Computed values

hydroxylated monoclinic HfO2(-111) slab with a terminal OH density of 2.3 nm⁻² and a bridging OH density of 2.3 nm⁻², reaction O-H* + MoO2Cl2 → O-MoO2Cl* + HCl at a full inhibitor layer of (dimethylamino)trimethylsilane (bound by SiMe3(NMe2) + H* → SiC3H9* + C2H7N; 3.1 per nm²), simulation cell cross-section 1.31 nm² / r2SCAN+rVV10 (remark: not checked against measurements) / overall reaction energy, separated reactants to separated products: 1.34 eV
non-crystalline SiO2 with 4.1 surface OH groups per square nanometer, reaction O-H* + Ru(tmm)(CO)3 → O-Ru(CO)3(tmm·H)* (Ru(tmm)(CO)3 = tricarbonyl(trimethylenemethane)ruthenium) at a full inhibitor layer of octylphosphonic acid (bound by OctPO3H2 + OH* → PC8H18O3* + H2O; 4.1 per nm²), less one molecule per cell,, simulation cell cross-section 1.45 nm² / optB88-vdW//r2SCAN+rVV10 (remark: not checked against measurements; one patch of a glass that a learned potential made; the reference layer relaxed to a lower form; the slab has a lower form) / energy of the adsorbed products relative to the separated reactants: 0.82 eV
bare TiN(100), reaction [CHO2]* + Mo(CO)6 → [CHO2]Mo(CO)5* + CO at a full inhibitor layer of HCOOH (bound by HCOOH → CHO2* + ½ H2; 5.6 per nm²), less one molecule per cell,, 1.78 nm² cell / optB88-vdW//r2SCAN+rVV10 (remark: not checked against measurements) / energy of the adsorbed products relative to the separated reactants: 0.19 eV / overall reaction energy, separated reactants to separated products: 0.46 eV